Simulation summary

cubic BaZrO3 in Pm-3m, As_{O} center, x_As = 8.33% by PBE -> cell spin magnetic moment 1 μB, max. atomic spin moment ms 0.346 μB
ordered Hf0.5Zr0.5Se2 in I-4m2, Hf_{Zr}× center, 30-atom supercell, referenced to the pure elements by LDA (remark: doubtful: it includes the strain energy of another functional's geometry) -> E_f 0.15 eV
ordered In0.6Al0.4P in Imm2, V_{P}× center (site 1 of 3), 30-atom supercell, referenced to the pure elements by PBE (remark: doubtful: it includes the strain energy of another functional's geometry) -> E_f 2.51 eV
HfO2, (100) slab, thickness t ≈ 7 Å by HSE06 -> E_vac − E_VBM 6.85 eV
ZnSnO3(001) in C2/m, film 17.6 angstroms in thickness by HSE06@PBE -> E_vac − E_VBM 9.12 eV
NiAs-type TiS(10-10), film 5.6 angstroms in thickness by PBE -> surface energy σ 0.88 J m-2
TiMoS3Te in P3m1, Sb_{Ti} center, 1 in every 4 substituted by rev-vdW-DF2 -> unit cell dimension a 3.299 angstrom, cell length c 13.04 angstrom, average distance from the impurity site to the 3 nearest atoms 2.496 angstrom, relative change in volume per atom 2.004 %
CoAl in R-3m, (10-10) surface, 3.9 Å film by PBEsol -> surface energy σ 1.95 J m-2
BiSbTe(11-20) in P3m1, film 8.8 angstroms in thickness by PBEsol -> mean NN distance 2.901 angstrom, film thickness measured between the outermost atomic centers 7.160 angstrom, shortest interatomic distance 2.826 angstrom
Al, (0001) film, about 12 Å thick by WC (remark: doubtful) -> electronic DOS in a window of about ±0.2 eV centered on the Fermi energy 0.438 states/eV per atom
AgLiCl2(10-10) in R-3m, film 6.4 angstroms in thickness by PBEsol -> surface energy σ 0.28 J m-2
NiAs-type NiSe by PBE (remark: doubtful: it includes the strain energy of another functional's geometry) -> formation energy from the elements -0.20 eV per atom [experiment: NiSe (phase not stated): formation enthalpy -14.1 kcal/mol, or -0.306 eV/atom (298 K)]